First-principles data

formula	symmetry	theory	mean atomic volume [Å^3/atom]
Y2Au2Al	Cmmm, #65	PET-MAD-S 1.6 (machine-learned potential)	22.5